DFT results

Q: What does HSE06 hybrid DFT give for Sc on Al's site next to Si on Al's site in wurtzite AlN [P63mc] (charge 0, spin 1/2, about C1 symmetry, nucleus: Al with 4 N at 1.86 to 1.91 Å, 5.29 Å from the atom with the most spin) (remark: the isotropic part lacks core polarization)?
A: The ²⁷Al isotropic hyperfine coupling constant is 31.1 MHz and the ²⁷Al anisotropic hyperfine constant b (A∥ = a + 2b) is 1.52 MHz.

Task: estimate the DD-PBE0 on HSE06 geometries result for magnesium on the aluminum site in corundum (aluminum oxide) (charge +1, spin 1, about C1 symmetry, nucleus: Al with 6 O at 1.83 to 1.99 Å, 6.6 Å from the atom with the most spin) (remark: the isotropic part lacks core polarization).
Answer: ²⁷Al isotropic hyperfine coupling constant -12.3 MHz and ²⁷Al anisotropic hyperfine constant b (A∥ = a + 2b) 0.48 MHz